Calculated properties

Formula; Symmetry; System; Theory; Remark; Result
ordered Zn0.25Hg0.75Te; #215; -; N12-SX; -; calculated energy gap 0.4 eV
La3GeS2; #71; -; r2SCAN; -; formation enthalpy -2.0 eV per atom
CsAu3S2; P-3m1; Cl substituting for S, 1 in 12; HSE06; -; "calculated max. energy gap near E_F 1.588 eV; calculated E_LUMO − E_HOMO 0.767 eV; cell spin magnetic moment 1 Bohr magnetons; max. atomic spin moment m_s 0.178 Bohr magnetons"
Mg4Ga3InZn8; #2; -; HSE06; -; average volume per atom 18 Å3/atom
Cr3WTi2; #123; -; r2SCAN; -; magnetic moment per atom 0.6 μ_B/atom
AgCaSr; #12; -; r2SCAN+D3(BJ); -; average volume per atom 34 Å3/atom
Mg2Rh3Ge2; R-3m; neutral Mg-on-Ge antisite, 28-atom cell, from the pure elements; MACE-MPA-0 (machine-learned potential); -; formation energy E_f 0.5 eV
Nb5IrRh4; P4/mmm; (101) surface, 5.6 Å film; PBEsol; -; surface energy γ 2.8 J m⁻²
SrKSb; #194; Cs_K center, 1 out of 16; PBEsol; -; substitution energy 0.3 eV
Zn4Mg3Se7; #160; -; PBEsol; -; "single-crystal elastic constant C13 35.78 GPa; single-crystal elastic constant C33 101.0 GPa; single-crystal elastic constant C44 15.99 GPa; Poisson's ratio (Voigt–Reuss–Hill average) 0.336"
V2Ti5C3; #166; O_C center (site 1 of 2), 1 out of 12; r2SCAN+D3(BJ)-ATM; doubtful: the cells may differ in a second way, such as a distortion that only some of them made, so their differences needn't come from the stated change; substitution energy -4.4 eV
bcc vanadium metal; -; Co_V center, 1 out of 32; HISS; -; density of states within about 0.4 eV of the Fermi energy 1.053 states/eV per atom
Zn5Pd4Sr2; #69; In_Zn center (site 3 of 3), 1 out of 15; PBEsol; -; substitution energy 0.1 eV
(010)-oriented Sn2Pd4Ca3 surface; #12; 9.0-Å-thick slab; vdW-DF2; -; calculated energy gap 0.0 eV
Mg3ZrPt2; Pmc21; neutral Mg-on-Pt antisite (next to 5 Mg and 4 Zr), 24-atom cell; r2SCAN; -; density of states within about 0.4 eV of the Fermi energy 0.491 states/eV per atom
ZnCa4Ba; #123; H_i^{0} center, 24-atom host supercell, chemical potentials taken from the elemental phases; HSE06; doubtful: it includes the strain energy of another functional's geometry; formation energy E_f -0.8 eV